First-principles data

Fe₂WMoO₈ (P2, no. 3), +1.6% biaxial (010) strain at constant perpendicular cell length by GGA-PBE → mean distance to the nearest neighbour 1.908 Å, shortest distance from O to its first shell of neighbours 1.817 Å, longest distance from O to its first shell of neighbours 2.174 Å
Ti4CdSnC2 (P-6m2), +2.4% biaxial strain in the (0001) plane by PET-OMAD-S (machine-learned potential) → volume 15.0 Å³ per atom
Na₂HgI₄ (I4̄, no. 82) by GGA-PBE (remark: doubtful) → hole mass (harmonic mean over directions) 1.137 m_e
CuGaAsBr (I2₁2₁2₁, no. 24) by DFT-LDA (remark: doubtful: it includes the strain energy of another functional's geometry) → formation energy -0.24 eV per atom
Pb₂SSe (R3̄m, no. 166) by GGA-PBE → formation energy -0.56 eV per atom
Na₆BiSbO₈ (P2, no. 3), (100) biaxial strain, ε = -4.5% by HSE06@PBE → computed band gap 3.01 eV
InGaAlSb₃ (P3m1, no. 156) by GGA-PBE → volume 32.0 Å³ per atom
LaY₃N₄ (Cmmm, no. 65), (001) biaxial strain, ε = -2% by GGA-PBEsol → longest distance from N to its first shell of neighbours 2.522 Å, strain normal to the (001) plane 1.267 %
PdNiTl (Pnma, no. 62) by GGA-PBE → volume 16.4 Å³ per atom
Bi₂RuFeO₆ (Pmm2, no. 25) by GGA-PBE (remark: doubtful) → volume 14.0 Å³ per atom
Si3As3N (P63/m), +3% biaxial strain in the (0001) plane by r²SCAN → volume 21.1 Å³ per atom
K₃NbO₈ (I4̄2m, no. 121), (100) biaxial strain, ε = +2.4% by r²SCAN → energy relative to the unstrained cell 3.068 meV/atom, mean in-plane stress, positive in tension 1.644 GPa
Sr₂HfZrO₆ (I4/m, no. 87) by r²SCAN → mean electron effective mass 0.67 electron masses
AuBiSe2 (P3m1) by MACE-MPA-0 (machine-learned potential) → volume 32.9 Å³ per atom
ZrHf₃O₈ (Cmmm, no. 65) by DFT-LDA → hole mass (harmonic mean over directions) 2.232 m_e
TaNbO5 (Pm), +2% uniaxial strain along [100] by GGA-PBEsol → computed smallest direct gap 2.655 eV